When the (001) surface of TaCo2B4 (Immm) (12.4 Å film) is calculated with HSE06 hybrid DFT, the WF is 5.28 eV.
When a neutral missing F atom (VF) in trigonal CsHgBiF₆ (P312) (calculated in a cell of 27 atoms) is calculated with HSE06 hybrid DFT, the average nearest-neighbor outward relaxation at the defect site is -0.075 angstrom and the max. displacement of host atoms is 0.963 angstrom.
We ran PET-OMAD-S (machine-learned potential) on rhombohedral ordered Cd₀.₈Hg₀.₂S₀.₈Se₀.₂ (R3m) and found that its softest optical mode frequency at q = 0 (negative if unstable) is 20.90 cm^-1.
We ran HSE06 hybrid DFT on AuCuS4 (P2/c) and found that its calculated band gap is 0.89 eV.
When a neutral native S interstitial (Sᵢ) in triclinic ordered Sn₀.₈Ge₀.₂S₀.₂Se₁.₈ (P1) (calculated in a cell of 30 atoms) is calculated with vdW-DF-C09 (remark: doubtful), the total spin moment per cell is 0.312 μ_B and the maximum site-projected spin moment is 0.097 μ_B.
We ran r2SCAN meta-GGA on tetragonal Ca₂MgCu₄ (I4/mcm) and found that its a is 7.515 angstrom and its c lattice constant is 10.15 angstrom.
We ran rMS-RPBEl on the (010) surface plane of orthorhombic Lu₂Pt (Pnma) (9.2 Å thick) (remark: doubtful: it includes the strain energy of another functional's geometry) and found that its surface energy is 1.18 J m⁻².
When the (010) surface plane of monoclinic La₃In₂Ga₂ (C2/m) (4.1 Å thick) is calculated with DFT (PBEsol), the average DOS within approximately ±0.2 eV of the Fermi level is 1.179 states/eV per atom.
When a Pb atom occupying a Ti lattice site (PbTi) (8-fold site) in hexagonal pentatitanium trisilicide (on 1 of 30 sublattice sites) is calculated with r²SCAN+SOC (remark: doubtful: it includes the strain energy of another functional's geometry), the ΔE_sub is 4.53 eV.
When the (10-10) surface of HfPdSi (P-62m) (7.6 Å film) is calculated with DFT (PBEsol), the average DOS within approximately ±0.2 eV of the Fermi level is 0.481 states/eV per atom.
When monoclinic TaOI₂ (C2/m) is calculated with DFT-LDA (remark: doubtful), the average electron effective mass is 0.89 m₀.
We ran r2SCAN meta-GGA on the (010) surface plane of monoclinic Sr₃Mg₂Al₄ (C2/m) (4.8 Å thick) and found that its average DOS within approximately ±0.2 eV of the Fermi level is 0.520 states/eV per atom.
We ran PET-OMat-S (machine-learned potential) on tetragonal Er₂Ru₃AuSn₂ (P4̄m2) and found that its formation enthalpy is -0.41 eV atom⁻¹.
We ran DFT (PBEsol) on the (112̄0) surface plane of hexagonal MgYbGa₄ (P6̄m2) (6.5 Å thick) (remark: doubtful: the cells may differ in a second way, such as a distortion that only some of them made, so their differences needn't come from the stated change) and found that its WF is 4.07 eV.
When a neutral missing Na atom (VNa) (site 1 of 2) in rhombohedral Na₂SrPbCl₆ (R3) (calculated in a cell of 40 atoms) is calculated with vdW-DF2, the total spin moment per cell is 0.993 μ_B and the maximum site-projected spin moment is 0.049 μ_B.
We ran r²SCANh on rhombohedral Ga₇Te₁₀ (R32) and found that its calculated largest energy gap near the Fermi level is 1.689 eV and its calculated occupied-unoccupied gap is 1.689 eV.
When a Ga atom occupying a Sb lattice site (GaSb) (4-fold site) in orthorhombic Sr₂Ag₄BiSb₃ (C222) (on 1 of 9 sublattice sites) is calculated with r2SCAN meta-GGA, the average DOS within approximately ±0.4 eV of the Fermi level is 0.267 states/eV per atom.
When tetragonal ZrAu₂Al₂ (P4/nmm) is calculated with r2SCAN meta-GGA, the a is 4.094 angstrom, the c lattice constant is 10.82 angstrom, the density is 9.873 g/cm3, the average nearest-neighbor distance ⟨d_NN⟩ is 2.597 angstrom and the shortest interatomic distance d_min is 2.392 angstrom.
When the (110) surface of La2O (P4/mmm) (7.7 Å film) is calculated with DFT (PBEsol), the surface energy is 0.77 J m⁻².
We ran SevenNet-0 (machine-learned potential) on rhombohedral LaY₃Hf₃ZrO₁₄ (R3̄m) and found that its bulk modulus K is 165 GPa.
We ran PET-OMAD-S (machine-learned potential) on Si substituting for As (next to 2 Bi and 4 Sb) in BiSbAs2 (Pm) (1 in 16) and found that its ΔE_sub is 0.62 eV.
When the (11-20) surface of NiTeS2 (R-3m) (5.1 Å film) is calculated with r²SCAN-L, the average DOS within approximately ±0.2 eV of the Fermi level is 0.575 states/eV per atom.
We ran r²SCAN+rVV10 on monoclinic ordered ZnS₀.₅Se₀.₅ (Cm) and found that its calculated largest energy gap near the Fermi level is 2.132 eV and its calculated occupied-unoccupied gap is 2.132 eV.
We ran LAK on a N atom occupying an O lattice site (NO) (site 8 of 8) in monoclinic ordered AlTa₀.₅Nb₀.₅O₄ (Cm) (x_N = 12.5%) and found that its total spin moment per cell is 1 μ_B and its maximum site-projected spin moment is 0.551 μ_B.
We ran r2SCAN meta-GGA on a Ru atom occupying a Fe lattice site (RuFe) in tetragonal Zr₂FePtSb₂ (I4̄2d) (on 1 of 4 sublattice sites) and found that its ΔE_sub is -1.16 eV.
We ran r²SCAN+D3(BJ) on Bi substituting for S in Sn3Ge2S2Se8 (P-3m1) (1 in 6) (remark: doubtful: it includes the strain energy of another functional's geometry) and found that its ΔE_sub is 2.99 eV.
When SrPb2Se3 (Immm) is calculated with DFT (PBEsol), the density is 7.050 g/cm3, the average nearest-neighbor distance ⟨d_NN⟩ is 3.067 angstrom, the a is 4.345 angstrom, the b-axis lattice constant is 6.135 angstrom, the c lattice constant is 13.06 angstrom and the avg. distance from Se to its 6 NNs is 3.073 angstrom.
We ran MACE-MPA-0 (machine-learned potential) on a neutral missing Mo atom (VMo) (next to 3 Se and 3 Te) in a sheet of ZrMo₂Se₄Te₂ (27-atom host supercell, chemical potentials taken from the elemental phases) and found that its defect formation energy is 2.61 eV.
When monoclinic ordered In₀.₃₇₅Ga₀.₆₂₅P₀.₈₇₅As₀.₁₂₅ (Cm) is calculated with r2SCAN meta-GGA, the a is 27.12 angstrom, the b-axis lattice constant is 3.974 angstrom and the c lattice constant is 6.915 angstrom.
We ran HISS on the (100) surface plane of orthorhombic ordered Cd₀.₅Hg₀.₅S₀.₅Se₀.₅ (Pmn2₁) (10.6 Å thick) and found that its EA is 4.35 eV.
We ran r²SCAN+SOC on the (001) surface plane of cubic IrBiTe (P2₁3) (6.5 Å thick) (remark: doubtful: it includes the strain energy of another functional's geometry) and found that its surface energy is 0.79 J m⁻².
When a Mn atom occupying an Ir lattice site (MnIr) in rhombohedral Y₂Ir₃Zn (R3̄m) (on 1 of 12 sublattice sites) is calculated with optB88-vdW, the average DOS within approximately ±0.4 eV of the Fermi level is 0.709 states/eV per atom, the electron spin polarization in an energy window around E_F is -5.29 %, the total spin moment per cell is 3.223 μ_B and the maximum site-projected spin moment is 3.002 μ_B.